Relaxed structures from a DFT study of CHC(CF3)(O)O adsorbed on Ir(100)

They can include metastable forms and reference structures, such as a clean host or a free molecule. Learned potentials proposed many of the starting structures, and made any amorphous part.

A slab (C3F3HIr80O2), relaxed in rev-vdW-DF2 with the first 48 atoms held:
89
Lattice="10.9144 0 0 0 10.9144 0 0 0 25" pbc="T T F"
Ir 0 0 6
Ir 2.729 0 6
Ir 5.457 0 6
Ir 8.186 0 6
Ir 0 2.729 6
Ir 2.729 2.729 6
Ir 5.457 2.729 6
Ir 8.186 2.729 6
Ir 0 5.457 6
Ir 2.729 5.457 6
Ir 5.457 5.457 6
Ir 8.186 5.457 6
Ir 0 8.186 6
Ir 2.729 8.186 6
Ir 5.457 8.186 6
Ir 8.186 8.186 6
Ir 1.364 1.364 7.929
Ir 4.093 1.364 7.929
Ir 6.822 1.364 7.929
Ir 9.55 1.364 7.929
Ir 1.364 4.093 7.929
Ir 4.093 4.093 7.929
Ir 6.822 4.093 7.929
Ir 9.55 4.093 7.929
Ir 1.364 6.822 7.929
Ir 4.093 6.822 7.929
Ir 6.822 6.822 7.929
Ir 9.55 6.822 7.929
Ir 1.364 9.55 7.929
Ir 4.093 9.55 7.929
Ir 6.822 9.55 7.929
Ir 9.55 9.55 7.929
Ir 0 0 9.859
Ir 2.729 0 9.859
Ir 5.457 0 9.859
Ir 8.186 0 9.859
Ir 0 2.729 9.859
Ir 2.729 2.729 9.859
Ir 5.457 2.729 9.859
Ir 8.186 2.729 9.859
Ir 0 5.457 9.859
Ir 2.729 5.457 9.859
Ir 5.457 5.457 9.859
Ir 8.186 5.457 9.859
Ir 0 8.186 9.859
Ir 2.729 8.186 9.859
Ir 5.457 8.186 9.859
Ir 8.186 8.186 9.859
Ir 6.845 1.343 11.841
Ir 9.549 1.338 11.842
Ir 1.366 1.36 11.805
Ir 4.105 1.37 11.799
Ir 1.371 4.1 11.806
Ir 4.089 4.093 11.811
Ir 6.815 4.077 11.8
Ir 9.551 4.088 11.808
Ir 1.352 6.837 11.834
Ir 4.084 6.818 11.813
Ir 6.811 6.808 11.796
Ir 9.56 6.821 11.83
Ir 1.368 9.548 11.829
Ir 4.098 9.541 11.813
Ir 9.559 9.541 11.833
Ir 6.836 9.56 11.838
Ir 2.762 0.012 13.622
Ir 0.012 2.748 13.625
Ir 2.735 2.731 13.633
Ir 5.458 2.728 13.632
Ir 8.184 2.745 13.641
Ir 0.002 5.434 13.634
Ir 8.163 5.423 13.617
Ir 2.73 5.455 13.638
Ir 5.454 5.45 13.63
Ir 2.732 8.183 13.64
Ir 5.457 8.174 13.629
Ir 5.439 10.912 13.64
Ir 0.062 0.119 13.683
Ir 8.14 8.126 13.661
Ir 8.178 10.908 13.738
Ir 10.903 8.092 13.879
O 0.019 9.727 15.231
C 9.306 8.12 15.293
O 8.721 10.498 15.653
C 9.591 9.502 15.894
H 9.251 7.287 16.004
C 9.895 9.472 17.416
F 10.829 8.535 17.698
F 10.347 10.661 17.849
F 8.773 9.16 18.098

A slab (C3F3HIr80O2), relaxed in rev-vdW-DF2 with the first 48 atoms held:
89
Lattice="10.9144 0 0 0 10.9144 0 0 0 25" pbc="T T F"
Ir 0 0 6
Ir 2.729 0 6
Ir 5.457 0 6
Ir 8.186 0 6
Ir 0 2.729 6
Ir 2.729 2.729 6
Ir 5.457 2.729 6
Ir 8.186 2.729 6
Ir 0 5.457 6
Ir 2.729 5.457 6
Ir 5.457 5.457 6
Ir 8.186 5.457 6
Ir 0 8.186 6
Ir 2.729 8.186 6
Ir 5.457 8.186 6
Ir 8.186 8.186 6
Ir 1.364 1.364 7.929
Ir 4.093 1.364 7.929
Ir 6.822 1.364 7.929
Ir 9.55 1.364 7.929
Ir 1.364 4.093 7.929
Ir 4.093 4.093 7.929
Ir 6.822 4.093 7.929
Ir 9.55 4.093 7.929
Ir 1.364 6.822 7.929
Ir 4.093 6.822 7.929
Ir 6.822 6.822 7.929
Ir 9.55 6.822 7.929
Ir 1.364 9.55 7.929
Ir 4.093 9.55 7.929
Ir 6.822 9.55 7.929
Ir 9.55 9.55 7.929
Ir 0 0 9.859
Ir 2.729 0 9.859
Ir 5.457 0 9.859
Ir 8.186 0 9.859
Ir 0 2.729 9.859
Ir 2.729 2.729 9.859
Ir 5.457 2.729 9.859
Ir 8.186 2.729 9.859
Ir 0 5.457 9.859
Ir 2.729 5.457 9.859
Ir 5.457 5.457 9.859
Ir 8.186 5.457 9.859
Ir 0 8.186 9.859
Ir 2.729 8.186 9.859
Ir 5.457 8.186 9.859
Ir 8.186 8.186 9.859
Ir 1.364 1.368 11.81
Ir 4.084 1.363 11.804
Ir 6.822 1.355 11.806
Ir 9.559 1.363 11.804
Ir 1.364 4.092 11.815
Ir 4.085 4.091 11.811
Ir 6.822 4.089 11.811
Ir 9.558 4.091 11.811
Ir 1.364 6.811 11.813
Ir 4.11 6.83 11.846
Ir 6.822 6.824 11.824
Ir 9.533 6.83 11.846
Ir 4.103 9.543 11.827
Ir 9.54 9.543 11.827
Ir 1.364 9.558 11.802
Ir 6.822 9.518 11.876
Ir 0.004 0.005 13.636
Ir 2.725 0.005 13.636
Ir 5.45 0.034 13.636
Ir 8.193 0.034 13.636
Ir -0.001 2.729 13.634
Ir 2.729 2.729 13.634
Ir 5.453 2.719 13.627
Ir 8.19 2.719 13.627
Ir 2.73 5.449 13.642
Ir 10.913 5.449 13.642
Ir 0.031 8.189 13.632
Ir 2.698 8.189 13.631
Ir 5.478 5.431 13.698
Ir 8.165 5.431 13.698
Ir 5.389 8.207 13.722
Ir 8.254 8.207 13.722
C 6.821 5.744 15.256
O 5.679 7.889 15.63
O 7.964 7.89 15.629
C 6.821 7.144 15.945
H 6.821 4.921 15.987
C 6.822 6.981 17.497
F 5.73 6.289 17.895
F 7.917 6.294 17.893
F 6.82 8.169 18.119

A slab (C3F3HIr80O2), relaxed in rev-vdW-DF2 with the first 48 atoms held:
89
Lattice="10.9144 0 0 0 10.9144 0 0 0 25" pbc="T T F"
Ir 0 0 6
Ir 2.729 0 6
Ir 5.457 0 6
Ir 8.186 0 6
Ir 0 2.729 6
Ir 2.729 2.729 6
Ir 5.457 2.729 6
Ir 8.186 2.729 6
Ir 0 5.457 6
Ir 2.729 5.457 6
Ir 5.457 5.457 6
Ir 8.186 5.457 6
Ir 0 8.186 6
Ir 2.729 8.186 6
Ir 5.457 8.186 6
Ir 8.186 8.186 6
Ir 1.364 1.364 7.929
Ir 4.093 1.364 7.929
Ir 6.822 1.364 7.929
Ir 9.55 1.364 7.929
Ir 1.364 4.093 7.929
Ir 4.093 4.093 7.929
Ir 6.822 4.093 7.929
Ir 9.55 4.093 7.929
Ir 1.364 6.822 7.929
Ir 4.093 6.822 7.929
Ir 6.822 6.822 7.929
Ir 9.55 6.822 7.929
Ir 1.364 9.55 7.929
Ir 4.093 9.55 7.929
Ir 6.822 9.55 7.929
Ir 9.55 9.55 7.929
Ir 0 0 9.859
Ir 2.729 0 9.859
Ir 5.457 0 9.859
Ir 8.186 0 9.859
Ir 0 2.729 9.859
Ir 2.729 2.729 9.859
Ir 5.457 2.729 9.859
Ir 8.186 2.729 9.859
Ir 0 5.457 9.859
Ir 2.729 5.457 9.859
Ir 5.457 5.457 9.859
Ir 8.186 5.457 9.859
Ir 0 8.186 9.859
Ir 2.729 8.186 9.859
Ir 5.457 8.186 9.859
Ir 8.186 8.186 9.859
Ir 1.367 1.367 11.838
Ir 4.085 1.376 11.825
Ir 6.827 1.355 11.796
Ir 9.571 1.372 11.816
Ir 1.373 4.093 11.849
Ir 4.09 4.093 11.842
Ir 6.827 4.093 11.797
Ir 9.569 4.093 11.81
Ir 1.366 6.818 11.838
Ir 4.085 6.81 11.825
Ir 6.827 6.831 11.796
Ir 9.571 6.813 11.817
Ir 9.547 9.55 11.796
Ir 1.371 9.55 11.812
Ir 4.1 9.55 11.808
Ir 6.823 9.55 11.809
Ir 5.521 2.709 13.619
Ir 8.172 2.722 13.622
Ir 5.521 5.476 13.619
Ir 8.172 5.464 13.622
Ir 2.736 8.197 13.631
Ir 5.468 8.194 13.633
Ir 8.189 8.189 13.629
Ir 10.908 8.206 13.632
Ir 2.736 10.903 13.63
Ir 5.468 10.906 13.633
Ir 8.189 10.911 13.629
Ir 10.908 10.894 13.632
Ir 10.796 2.715 13.703
Ir 10.797 5.471 13.705
Ir 2.871 2.657 13.823
Ir 2.87 5.527 13.823
O 1.276 2.881 15.239
O 1.276 5.304 15.242
C 3.218 4.092 15.274
C 1.798 4.092 15.801
H 4.07 4.093 15.96
C 1.508 4.088 17.314
F 0.182 4.094 17.551
F 2.045 2.991 17.884
F 2.056 5.176 17.894

A slab (C3F3HIr80O2), relaxed in rev-vdW-DF2 with the first 48 atoms held:
89
Lattice="10.9144 0 0 0 10.9144 0 0 0 25" pbc="T T F"
Ir 0 0 6
Ir 2.729 0 6
Ir 5.457 0 6
Ir 8.186 0 6
Ir 0 2.729 6
Ir 2.729 2.729 6
Ir 5.457 2.729 6
Ir 8.186 2.729 6
Ir 0 5.457 6
Ir 2.729 5.457 6
Ir 5.457 5.457 6
Ir 8.186 5.457 6
Ir 0 8.186 6
Ir 2.729 8.186 6
Ir 5.457 8.186 6
Ir 8.186 8.186 6
Ir 1.364 1.364 7.929
Ir 4.093 1.364 7.929
Ir 6.822 1.364 7.929
Ir 9.55 1.364 7.929
Ir 1.364 4.093 7.929
Ir 4.093 4.093 7.929
Ir 6.822 4.093 7.929
Ir 9.55 4.093 7.929
Ir 1.364 6.822 7.929
Ir 4.093 6.822 7.929
Ir 6.822 6.822 7.929
Ir 9.55 6.822 7.929
Ir 1.364 9.55 7.929
Ir 4.093 9.55 7.929
Ir 6.822 9.55 7.929
Ir 9.55 9.55 7.929
Ir 0 0 9.859
Ir 2.729 0 9.859
Ir 5.457 0 9.859
Ir 8.186 0 9.859
Ir 0 2.729 9.859
Ir 2.729 2.729 9.859
Ir 5.457 2.729 9.859
Ir 8.186 2.729 9.859
Ir 0 5.457 9.859
Ir 2.729 5.457 9.859
Ir 5.457 5.457 9.859
Ir 8.186 5.457 9.859
Ir 0 8.186 9.859
Ir 2.729 8.186 9.859
Ir 5.457 8.186 9.859
Ir 8.186 8.186 9.859
Ir 1.355 1.366 11.848
Ir 4.094 1.356 11.807
Ir 6.832 1.368 11.812
Ir 9.552 1.367 11.84
Ir 1.362 4.085 11.821
Ir 4.097 4.105 11.794
Ir 6.843 4.082 11.817
Ir 1.377 6.824 11.8
Ir 4.095 6.822 11.809
Ir 6.82 6.817 11.798
Ir 9.55 6.822 11.809
Ir 4.098 9.546 11.806
Ir 6.826 9.545 11.801
Ir 1.364 9.556 11.813
Ir 9.562 9.563 11.847
Ir 9.568 4.078 11.855
Ir 2.779 2.744 13.62
Ir 5.434 2.731 13.622
Ir 0.015 5.491 13.626
Ir 2.742 5.468 13.633
Ir 5.46 5.46 13.628
Ir 8.174 5.475 13.633
Ir 0.009 8.158 13.626
Ir 2.738 8.182 13.633
Ir 5.462 8.182 13.629
Ir 8.169 8.163 13.628
Ir 2.758 10.895 13.626
Ir 5.466 10.905 13.626
Ir 8.064 2.725 13.711
Ir 8.137 10.904 13.702
Ir 0.107 2.855 13.792
Ir 0.037 10.79 13.841
C 9.393 0.096 15.274
O 0.401 1.371 15.293
O 9.442 2.618 15.275
C 9.952 1.407 15.803
H 9.318 10.22 16.032
C 9.977 1.539 17.342
F 10.617 2.654 17.73
F 8.712 1.576 17.811
F 10.604 0.476 17.893
